| Compound | Symmetry | Case | Method | Remark | Result |
|---|---|---|---|---|---|
| titanium monoaluminide | P4/mmm | L10 structure, in shear on (111) along [1-10], other stresses relaxed | r2SCAN meta-GGA | - | modulus of rigidity at low strain 62 GPa |
| Al(N(CH3)2)3Cl(ads) on aluminum/ruthenium-terminated RuAl(110) | - | - | r²SCAN+rVV10//rev-vdW-DF2 | the same calculation in rev-vdW-DF2 missed its lab check; the slab's lower magnetic state isn't used | energy of formation from Al(s), CH4(g), NH3(g), HCl(g) and H2(g) 1.20 eV |
| β-Si3N4(0001) with 6.0 NH2 and 6.0 NH per nm² | - | band of the symmetric N-H stretch of hydrogen-bonded NH2 bonded to Hf and Si (one mode per cell) at the reacting site before the step N-HfCl3* + N2H4 → N-HfCl2(NHNH2)* + HCl (earlier: HfCl4 binds at N-H and loses Cl as HCl), 1.5 nm² cell | rev-vdW-DF2 | - | bond length averaged over the stretching bonds 1.031 Å |
| wurtzite zinc monoxide | - | N–H defect pair (N_O–H_i), net spin 1 μB at charge +1 and 0 μB at charge 0, in a metastable form at charge +1 | DD-r²SCAN | the carrier changes its orbital on the way; one vibration describes it poorly; from an extrapolated curve; such barriers missed their lab check, and real ones can be far lower | Marcus electron-capture barrier, q = +1 0.42 eV; classical barrier for hole capture at charge state 0 (configuration-coordinate diagram) 0.01 eV; E_b (Marcus), hole capture, q = 0 0.02 eV |
| reaction Mo(CH2CHCH2)Cp(CO)2* + O* → Mo(CH2CHCH2)Cp(CO)* + CO2* on Mo(111) | - | - | harmonic transition-state theory on RPBE//rev-vdW-DF2 | the barrier may be far too high, as the path may not begin at the reactant's lowest pose; only an estimate, as no saddle converged | log10 k_fwd (s⁻¹ per site, unit coverages) at 200 °C -1.9; log10 k_fwd (s⁻¹ per site, unit coverages) at 300 °C 0.9; log10 k_fwd (s⁻¹ per site, unit coverages) at 400 °C 3.0 |
| stibnite diantimony trisulfide | Pnma | Ar interstitial | r²SCAN+rVV10 | - | Q_Bader(Ar), q = 0 -0.07 e; Q_Bader(Ar), q = -2 -0.07 e |
| GeO2 in non-crystalline form | - | one H2O molecule, at one cell's lowest site, centred 2.4 Å from the nearest atom of the undisturbed glass, closest contact H to O 1.77 Å | r²SCAN+rVV10 | not checked against measurements; a learned potential made the glass | insertion energy (from the gas phase, negative when bound) -0.95 eV; ZPE correction to the solution energy 0.12 eV |
| CH3CH2I* → CH3CHI* + H* on Ru(0001) precovered with 2.9 CH2CHCH2/nm² | - | 1.02 nm² cell | rev-vdW-DF2 | not checked against measurements; an adsorbed state may be short-lived | energy of reaction with all species adsorbed separately 0.24 eV |
| N on O's site in amorphous In-Ga-Zn oxide (In:Ga:Zn = 2:2:1) | - | at an O site originally bonded to Ga at 1.86 Å, Ga at 1.92 Å, In at 2.17 Å | HISS | a learned potential made the glass; not checked against measurements, and a related check on crystals missed; a single hole may be bound too weakly; one site in one model | E_c − ε(+1/0) 1.62 eV; ε(+1/0) − E_v 1.81 eV |
| amorphous In-Ga-Zn oxide (In:Ga:Zn = 2:1:2) | - | O atom (bonded to 2 Ga and 1 Zn; 3.00 Å from the defect) at an O vacancy (charge +2; the missing O was bonded to 2 In, 1 Ga and 1 Zn; nearest metals Zn at 2.0 Å, Ga at 2.5 Å, In at 2.6 Å, In at 2.7 Å and Ga at 2.8 Å) | LAK on r²SCAN geometries | such values missed their lab check; a learned potential made the glass | ¹⁷O QCC (C_Q) 5.11 MHz |
| Ge(100)-(2×1) with one OH and one H coadsorbed on each dimer in a non-alternating arrangement along the row | - | Cl atom (in Cl3Zr; bonded to Zr; one of 3 alike) of reacted ZrCl4 (split into Cl3HOZr (with OH from the slab, on O) and Cl (on Ge)), coverage 0.78 per nm² | r²SCAN ΔSCF on r²SCAN+rVV10 geometries | its lab check passed, but had no case like this; other products may be lower | BE(Cl 2p3/2) relative to E_vac of the surface prior to adsorption (single-line experimental calibration) 203.54 eV |
| CH2CCH2 on Si-terminated NiSi2(111) with 15.6 Ni atoms per nm² preadsorbed | - | 1.15 nm² cell | rev-vdW-DF2 | - | q_ads (Bader) -0.48 e; adsorption-induced work function shift Δφ -0.17 eV; largest harmonic frequency of the adsorbed species 3052 cm⁻¹ |
| β-Ga2O3 | C2/m | Zn on Ga's site next to a vacancy of O, charge 0, spin 1/2, on the O site with 3 Ga at a mean 1.91 Å and the Ga site with 6 O at a mean 2.00 Å, about C1 symmetry, nucleus: O with 3 Ga at 1.85 to 1.91 Å, 3.47 Å from the atom with the most spin | HSE06 hybrid DFT | this charge is never the stable one | smallest-magnitude principal value of the ¹⁷O hyperfine tensor -14.3 MHz; intermediate-magnitude principal value of the ¹⁷O hyperfine tensor -14.4 MHz; ¹⁷O principal hyperfine coupling constant (largest in magnitude) -20.3 MHz; core-polarization contribution to the ¹⁷O isotropic hyperfine coupling constant 1.13 MHz |
| amorphous 1:1:2 indium-gallium-zinc oxide | - | O atom (bonded to 1 In, 2 Ga and 1 Zn; 3.74 Å from the defect) at an O vacancy holding one H (charge -1; as H on metal; the missing O was bonded to 1 In, 1 Ga and 2 Zn; nearest metals In at 1.6 Å, Ga at 1.6 Å, Zn at 2.5 Å, Ga at 2.9 Å and Zn at 2.9 Å) | HSE06 on r²SCAN geometries | such values missed their lab check; a learned potential made the glass; metals trap two of the electrons, and in HSE06 such forms are almost never as stable as charge +1 | ¹⁷O QCC (C_Q) 2.42 MHz |
| one N atom on free-standing monolayer h-BN, single B vacancy with 3 rim atoms replaced by O | - | at the transition state for passing through | r²SCAN+rVV10 | the highest hop lies on one face, not in the crossing; the top is a crossing of two spin states, not a saddle; changing places with one of the sheet's atoms may be far easier | calculated HOMO–LUMO gap at the Γ point in a periodic sheet of 71 atoms 0.96 eV |
| a-In-Sc-O (In:Sc = 5:1) containing an H_i defect | - | - | r2SCAN meta-GGA | a learned potential made the glass; not checked against measurements; in r2SCAN it would probably ionise first at some sites | σ of the lowest single-hop E_m over sites (H transfer from metal to metal, charge -1) 0.36 eV |
| missing O atom with 2 F atoms added, near the boundary of amorphous La2O3 on amorphous HfO2 | - | 0.5 Å into the amorphous HfO2 from interface 1 | r2SCAN meta-GGA | one site in one model; the glass itself may hold the carrier; includes a wider rearrangement of the stack; involves a charge at which the stack's own anions bond to each other; its depth differs with its charge; the same calculation in HSE06 missed its lab check | (+3/+2) charge transition level above the a-La2O3 VBM 0.30 eV; (+2/0) charge transition level above the a-La2O3 VBM 0.48 eV |
| hexagonal La2O3 | P-3m1 | F on O's site next to Zr on La's site, charge -1, spin 1/2, on the O site with 6 La at a mean 2.73 Å, about C1 symmetry, nucleus: La with 7 O at 2.30 to 2.92 Å, 3.68 Å from the atom with the most spin | HSE06 hybrid DFT | the cell is far too small for this state; the isotropic part lacks core polarization | smallest-magnitude principal value of the HFC tensor A(¹³⁹La) -1.31 MHz; ¹³⁹La A-tensor principal component (intermediate in magnitude) -3.13 MHz; ¹³⁹La A-tensor principal component (largest in magnitude) 18.5 MHz |
| amorphous In-Zn-O with In:Zn = 5:1 | - | In atom (with a share of the trapped electrons; neighbours O at 2.19, 2.25, 2.26 and 2.29 Å; nearest metal In at 2.95 Å; 4.56 Å from the defect) at an O vacancy holding one H (charge -1; as H on metal; the missing O was bonded to 3 In; nearest metals In at 1.8 Å, In at 2.1 Å, In at 2.4 Å, In at 3.4 Å and In at 3.6 Å) | r2SCAN meta-GGA | not checked against measurements; a learned potential made the glass; it may ionize in a larger cell; metals trap two of the electrons, and in HSE06 such forms are almost never as stable as charge +1; without the cell's charged background, about 0.2 eV higher per unit of positive charge; with the core hole its sign may differ | initial-state ΔBE(In 1s) vs. the In mean in the defect-free film 0.22 eV; initial-state indium 1s core-electron binding energy minus that of the same atom without the defect -0.17 eV |
| tungsten hemicarbide | P-31m | substitutional Be impurity at the C site, the lowest of the inequivalent sites | optB86b-vdW on r²SCAN geometries | not checked against measurements | Be impurity formation energy, referenced to bulk Be and diamond 1.65 eV |
| InGaZnO4 (R3m) with Ti on 4% of the Zn sites (4.9×10²⁰ cm⁻³) | - | crystal with Ga and Zn in separate layers, periodic array of neutral dopants, at the undoped r2SCAN lattice, no spin-orbit coupling | TASK on r²SCAN geometries | not checked against measurements | calculated forbidden energy gap of the dopant-free host 2.669 eV |
| HfSiO4 | I41/amd | B on Si's site next to N on O's site, charge -1, spin 1/2, about Cs symmetry | PBEsol on HSE06 geometries | - | total boron spin population 0.00 electrons; total hafnium spin population 0.01 electrons; total nitrogen spin population 0.80 electrons; total oxygen spin population 0.19 electrons; total silicon spin population 0.00 electrons |
| Si-Si oxidation in the Si(SiH3)F2-SiH3 silicon cluster model by H2O2(aq) | - | 1 further explicit water, etchant at 1 mol/L, multistep oxidation | PBE0-D3(BJ)/SMD//B3LYP-D4 | this method missed its lab check | ΔG(separated reactants → reactant complex) at 25 °C 25.8 kJ mol⁻¹; G(TS1) − G(separated reactants) for Si–O formation at 25 °C 78.3 kJ mol⁻¹; Gibbs free energy of the first intermediate (adduct) relative to the separated reactants at 25 °C 66.6 kJ mol⁻¹; ΔG(separated reactants → TS2) at 25 °C (H transfer) 104.4 kJ mol⁻¹; relative Gibbs energy of the adduct INT2 (25 °C, separated reactants as zero) 70.4 kJ mol⁻¹; Gibbs energy ΔG of the post-reactive complex relative to the reactants at infinite separation (25 °C) -501.3 kJ mol⁻¹ |
| (001) SnF4 | - | reaction SnH* + F* + H2(g) → SnH2* + HF(g) at a top Sn atom (originally bonded to 6 F), 1.65 nm² cell | rev-vdW-DF2//r²SCAN+rVV10 | not checked against measurements; a state may be metastable | ΔE_uptake of the ligand 0.36 eV |
| gas-phase abstraction Rh(MeCp)(chd) + Br → Rh(cyclo[CH2CHCHCHCHCH])(MeCp) + HBr | - | chd: 1,3-cyclohexadiene | PW6B95-D3(BJ)//ωB97X-D3(BJ) | the same calculation in ωB97M-V missed its lab check on activation energies; the saddle lies below the separated products | enthalpy of the doublet transition state relative to the separated reactants at 298 K -32.4 kJ mol⁻¹ |
| amorphous Ga-Zn-O with Ga:Zn = 2:1 | - | O atom (bonded to 2 Ga and 1 Zn; 3.35 Å from the defect) at interstitial H (charge +1; as a hydroxyl; nearest metals Ga at 2.5 Å, Ga at 2.6 Å, Ga at 2.7 Å, Zn at 2.9 Å and Ga at 2.9 Å) | LAK on r²SCAN geometries | such values missed their lab check; a learned potential made the glass; includes a lasting rearrangement of the glass | ¹⁷O QCC (C_Q) 4.88 MHz |
| c-boron nitride | - | substitutional Cr impurity at the B site, charge -2, spin 5/2, about Td symmetry, nucleus: Cr with 4 N at 1.88 Å, part of the defect and with the most spin | r²SCAN on HSE06 geometries | not checked against measurements | ⁵³Cr quadrupolar coupling constant C_Q 0.00 MHz |
| N_O-H complex near the a-Al2O3/a-In3GaZn2O8 interface | - | 0.1 Å into the amorphous In3GaZn2O8 from interface 1 | r2SCAN meta-GGA | one site in one model; one charge is only metastable; the glass itself may hold the carrier; the same calculation in HSE06 missed its lab check | (+1/0) charge transition level above the a-In3GaZn2O8 VBM -0.37 eV |
| the gas-phase ligand exchange SiH2I2 + SiH2I2 → SiHI3 + SiH3I | - | - | r²SCAN-D4//ωB97X-D3(BJ) | not checked against measurements | activation enthalpy ΔH‡ at 298 K for the singlet pathway from isolated reactants 154.9 kJ mol⁻¹ |
| amorphous 3:2:1 indium-gallium-zinc oxide | - | O atom (bonded to 2 In, 1 Ga and 1 Zn; 3.57 Å from the defect) at an O vacancy holding one H (charge +1; as H on metal; the missing O was bonded to 1 In, 2 Ga and 1 Zn; nearest metals Ga at 1.9 Å, In at 2.4 Å, Zn at 2.5 Å, Ga at 2.6 Å and Ga at 3.5 Å) | LAK on r²SCAN geometries | such values missed their lab check; a learned potential made the glass; the sign means little, as η is near 1 | ¹⁷O QCC (C_Q) -2.21 MHz |
| interstitial Ti in a-SiCN:H with 39 at.% H | - | charge +2, Fermi level at mid-gap, mean over cells' lowest sites | HSE06 on r²SCAN geometries | not checked against measurements; the glass is a bond-switching model; the glass settled further in some cells; this method may prefer other sites | dissolution energy with respect to a free Ti atom -2.55 eV |
| cathodic half-reaction [Mn(NH3)5(H2O)]³⁺ + e⁻ → [Mn(NH3)5(H2O)]²⁺ in aqueous medium | - | - | ωB97M-V/SMD//B3LYP-D4 with no outer waters and a literature proton hydration energy | this method missed its lab check; the method's mean absolute error on like measurements is 0.49 V | standard-state reduction potential referenced to SHE 1.28 V |